Computed values

* hexagonal barium selenide (BaSe) (space group P6_3/mmc), relaxed at 0.5 GPa from wurtzite: r²SCAN bulk modulus 32 GPa; vs experiment: BaSe (NaCl type, Fm-3m) at ambient pressure: bulk modulus = 36 GPa (mean cation polyhedral modulus, equals crystal's by symmetry)